Computed values

[r2SCAN+rVV10//rev-vdW-DF2] cyclo[C(CHO)CHCHCHCH](ads) + O(ads) → cyclo[C(CO)CHCHCHCH](ads) + OH(ads) on Rh(100) (remark: the same calculation in rev-vdW-DF2 missed its lab check): activation barrier from the separately adsorbed reactants = 1.01 eV